[r2SCAN on r2SCAN+rVV10 geometries] hydroxylated alpha-phase Al₂O₃ (0001) with 15.3 × 10¹⁴ bridging OH groups per cm², adsorbed product of the step O-MoF5* + H2O → O-MoF4(OH)* + HF (earlier: MoF6 binds at O-H and loses F as HF), adsorbate coverage of 0.73 per nm² (remark: the product may have lower forms): shift of the vacuum level by the adsorbate (relative to the adsorbate-free surface) = 1.12 eV
[r2SCAN on r2SCAN+rVV10 geometries] TMS-functionalized α-cristobalite SiO₂(101) with 2.4 O-TMS and 2.4 OH per nm², reacted acetylacetone (enol) (turned into C6H11O2 (with CH3 from the slab, on Si)), adsorbate coverage of 0.61 per nm² (remark: one of several forms of this termination; other products may be lower): shift of the vacuum level by the adsorbate (relative to the adsorbate-free surface) = -0.10 eV